Computed values

| Compound | Theory | Remark | Result |
|---|---|---|---|
| Ag$_3$PO$_4$(110)/Cu$_2$O(110) interface | r2SCAN+rVV10 | - | shortest distance across 1.82 Å |
| Ru(0001)/Ta$_5$B$_6$(010) interface | r2SCAN+rVV10 | - | shortest distance across 2.08 Å |
| Ir$_3$Si$_4$(100)/CaZrO$_3$(010) interface | r2SCAN+rVV10 | - | shortest distance across 1.68 Å; interface dipole 1.57 eV |
| P6/mmm YSi2(11-20) on I4/mmm Sr4As2O(001) | r2SCAN+rVV10 | - | shortest distance across 2.55 Å; interface dipole 0.902 eV |
| Fm-3m NaI(100) on P63/mmc Sc2O2S(0001) | r2SCAN+rVV10 | - | work of separation 0.252 J/m²; shortest distance across 2.61 Å; interface dipole 0.297 eV |
| AgAlTe$_2$(110)/SrAgP(10$\bar{1}$4) interface, coincidence cell 2 | r2SCAN+rVV10 | - | work of separation 1.18 J/m²; shortest distance across 2.31 Å; interface dipole 1.63 eV |
| Fm-3m CaSe(100) on Pmna PdP2O6(010) | r2SCAN+rVV10 | - | shortest distance across 2.29 Å |
| HfIr$_3$(110)/Ca$_3$WO$_6$(010) interface | r2SCAN+rVV10 | - | shortest distance across 1.96 Å; interface dipole 0.369 eV |
| AuI(001)/YN(100) stack | r2SCAN+rVV10 with HSE06 band edges | - | valence offset (film less substrate) -0.581 eV; conduction offset (film less substrate) 0.457 eV |
| MnPd(110)/NiGe(101) interface | r2SCAN+rVV10 | - | work of separation 3.31 J/m²; shortest distance across 2.49 Å; contact potential -0.322 eV |
| Fm-3m Pt(111) on P63/mmc Er(0001) | r2SCAN+rVV10 | - | work of separation 5.48 J/m²; shortest distance across 2.62 Å; contact potential 2.35 eV |
| InF$_3$(01$\bar{1}$2)/Se(10$\bar{1}$0) interface, coincidence cell 2 | r2SCAN+rVV10 | - | work of separation 0.350 J/m²; shortest distance across 2.64 Å; interface dipole 0.995 eV |
| orthorhombic BaTiO$_3$(100)/SrF$_2$(110) stack, coincidence cell 2 | r2SCAN+rVV10 with HSE06 band edges | - | valence offset (film less substrate) 2.18 eV; conduction offset (film less substrate) -3.38 eV |
| Rh$_2$P(110)/NiB(111) interface | r2SCAN+rVV10 | - | work of separation 2.96 J/m²; shortest distance across 2.01 Å; contact potential -0.448 eV |
| monolayer WSi2N4 on PdTe2 | r2SCAN+rVV10 with HSE06 band edges | this method failed a lab check: a barrier's change between two contacts, against spectra | electron barrier 1.72 eV; hole barrier 0.972 eV |
| SnSe(100) (Pnma)/GaAs(110) interface, coincidence cell 3 | r2SCAN+rVV10 | - | work of separation 0.325 J/m²; shortest distance across 3.11 Å; interface dipole -0.111 eV |